compound, symmetry, method, largest on-site spin moment [Bohr magnetons]
monoclinic Na2ScCrO4, No. 10, SCAN, 2.827